DFT results

Calculations on cubic Zr7Ag (Fm-3m, cubic) with DFT (r2SCAN) yield a ΔE_f of 0.1 eV per atom.

Calculations on monoclinic CdSb2F8 (C2/m, monoclinic) with r2SCAN+rVV10 yield a ΔE_f of -2.5 eV per atom.

With r2SCAN+rVV10, we obtain for NaCl-type TmBi a ΔE_f of -1.0 eV per atom.

Calculations on MgCd2OsO6 (P21/c) with DFT (r2SCAN) yield a ΔE_f of -1.6 eV per atom.

With DFT (r2SCAN), we obtain for monoclinic Sm5Nb2O12 (C2/m, monoclinic) a ΔE_f of -3.5 eV per atom.

With r2SCAN+rVV10, we obtain for orthorhombic CsYBeTe3 (Cmcm, orthorhombic) a ΔE_f of -1.2 eV per atom.

With r2SCAN+U, we obtain for MnSbO4 (Pbcn) a ΔE_f of -1.8 eV per atom.

Calculations on triclinic C16H8F8I4S2 (P-1, triclinic) with r2SCAN+rVV10 yield a ΔE_f of -0.4 eV per atom.

With DFT (r2SCAN), we obtain for KTl2SbF6 (P21/c) a ΔE_f of -2.3 eV per atom.

With DFT (r2SCAN), we obtain for Ce3ScHf2P6 (C2/m) a ΔE_f of -1.6 eV per atom.

Calculations on monoclinic ThRuGa2 (P21/m, monoclinic) with DFT (r2SCAN) yield a ΔE_f of -0.6 eV per atom.

Calculations on Rb3Ag2PdCl9 (P-3m1) with r2SCAN+rVV10 yield a ΔE_f of -1.4 eV per atom.

With DFT (r2SCAN), we obtain for monoclinic GdWO4I (C2/m, monoclinic) a ΔE_f of -2.6 eV per atom.

Calculations on tetragonal RhAg3Zn4 (P4/mmm, tetragonal) with DFT (r2SCAN) yield a ΔE_f of -0.2 eV per atom.

Calculations on triclinic C12H10Eu2O16 (P-1, triclinic) with r2SCAN+rVV10 yield a ΔE_f of -1.2 eV per atom.

Calculations on rhombohedral Rb3K3MgBr8 (R-3m, rhombohedral) with r2SCAN+rVV10 yield a ΔE_f of -1.9 eV per atom.